First-principles data

Task: estimate the DFT (r2SCAN) result for the (001) Zr$_{2}$Te surface (Pnma) (terminated by a half layer of Zr, with Te beneath).
Answer: electron work function 3.82 eV

Q: What does DFT (r2SCAN) give for the (111) YScAl$_{4}$ surface (F-43m) (terminated by 3 Al, with Y beneath)?
A: The electron work function is 4.39 eV.